First-principles data

- HF2⁻-mediated Ga–As bond scission in the GaAs model cluster Ga(OH)2(H2O)-AsH2 in water, 3 additional explicit waters, etchant concentration 1 mol/L, via initial coordination of the entering group to the metal: LC-ωPBE-D3(BJ)/SMD//B3LYP-D4 (remark: this method missed its lab check; includes the metal's uptake of water; the metal may hold too few waters) ΔG of the first intermediate (bond unbroken, new non-aqua ligand on the metal) vs. separated reactants at 25 °C -16.0 kJ/mol, ΔG of the second intermediate vs. separated reactants (bond intact, new ligand other than H2O on the metal, 25 °C) 13.1 kJ/mol
- (101)-oriented alpha-cristobalite SiO2 with a silanol number of 4.9 OH/nm2 (all single silanols), reaction O-InMe2* + MeNH2 → O-InMe(NHMe)* + CH4 (co-reactant's ligand exchange; following O-H* + InMe3 → O-InMe2* + CH4; the grafted In is bonded to one O and one OH of the surface), in-plane supercell area of 1.63 nm²: HSE06-D3(BJ)//r2SCAN+rVV10 with a ωB97M-V cluster correction (remark: not checked against measurements; includes a rearrangement of the surface) reactant adsorption energy (negative if bound) -1.04 eV
- MgBr2 on GaSe (antiparallel heterobilayer, AbbA BaC stacking), sites labeled bottom to top, uppercase for anions and lowercase for cations, strained to the same lattice parameter: HSE06 on r2SCAN+rVV10 geometries (remark: not checked against measurements) calculated bandgap 2.79 eV
- the aqueous oxidation of the Si-H bond of Si(OH)-H on an edge of a ten-atom cage cut from silicon and capped with H, as on a (100) face (a cluster model of silicon) by H2O2 with NH3, 3 further explicit waters, etchant at 1 mol/L, its parts already together, multistep oxidation: LC-ωPBE-D3(BJ)/SMD//B3LYP-D4 (remark: this method missed its lab check) Gibbs free energy barrier at 25 °C (largest rise from the reactants or any preceding minimum) 106.0 kJ/mol, per-bond log10 TST rate (rate in s⁻¹) for 1 M preassociated etchant at T = 25 °C -5.8
- a Ga dangling bond (backed by three N) with Zn in place of the Ga near the interface of Si3N4 on the polar faces of Al0.25Ga0.75N, 0.6 Å into the Al0.25Ga0.75N from interface 1, the metal face, (0001), of Al0.25Ga0.75N against Si3N4: HISS (remark: one site in one model; a hybrid's energy for a metal is a doubtful reference; not checked against measurements) passivation reaction energy (negative if exothermic) exchanging atoms with hcp Zn and α-Ga (Fermi level at mid-gap of Al0.25Ga0.75N) 0.46 eV
- the reaction CH2CF2* → CHCF2* + H* on Ir(100): RPBE//rev-vdW-DF2 intrinsic activation energy of the surface step, from the adsorbed reactant 0.54 eV, Ea,app (from the gas-phase reactant) -0.26 eV
- amorphous In-Zn oxide (In:Zn = 1:2), O atom (bonded to 3 In and 1 Zn; 3.49 Å from the defect) at interstitial H (charge -1; as a hydroxyl; nearest metals Zn at 2.2 Å, Zn at 2.2 Å, Zn at 2.6 Å, In at 2.7 Å and In at 2.9 Å): r²SCAN (remark: such values missed their lab check; a learned potential made the glass; it may ionize in a larger cell; metals trap two of the electrons, and in HSE06 such forms are almost never as stable as charge +1) ¹⁷O quadrupolar coupling constant C_Q 2.82 MHz, quadrupolar asymmetry parameter ηQ 0.80
- a-InGaO (In:Ga = 2:1), O atom (bonded to 4 In at 2.20 to 2.23 Å), pristine, quenched model 6: LAK on r2SCAN geometries (remark: such values missed their lab check; a learned potential made the glass; the sign means little, as η is near 1) ¹⁷O quadrupolar coupling constant C_Q -3.13 MHz